First-principles data

Formula & Case & Theory & Remark & Result \\
\hline
β-Si3N4(0001) covered with NH2 (6.0 nm⁻²) and NH (6.0 nm⁻²) & band of the Si-N stretch of NH2 bonded to Hf and Si (4 modes per cell) at the reacting site after the step N-H* + HfCl4 → N-HfCl3* + HCl, 1.5 nm² surface cell & r²SCAN+rVV10 & not checked against measurements; the product may have lower forms & surface-normal component of the infrared intensity per cell 180 km/mol \\
OH-terminated α-cristobalite SiO2(101) with 4.9 single Si-OH groups per nm² & band of the Si-O stretch of OH bonded to Si (mixed with the motion of the slab's own bonds; 4 modes per cell) at the reacting site after the step O-HfCl3* + glycol → O-HfCl2(OCH2CH2OH)* + HCl (earlier: HfCl4 binds at O-H and loses Cl as HCl), 1.6 nm² surface cell & PBEsol & not checked against measurements; another conformer than in r2SCAN+rVV10; the product may have lower forms; rough, from few k-points & per-cell infrared absorption intensity summed over x and y in the surface plane 680 km/mol \\
otherwise H-covered Si(110) & band of the Si-H stretch of SiH bonded to Ge (one mode per cell) at the reacting site after the step SiH2Cl* → SiH* + HCl(g) (at two bonded surface atoms (Ge-SiH2Cl and Ge-H)), 1.3 nm² cell & r²SCAN+rVV10 & not checked against measurements; the product may have lower forms & surface-normal component of the infrared intensity per cell 6.7 km/mol \\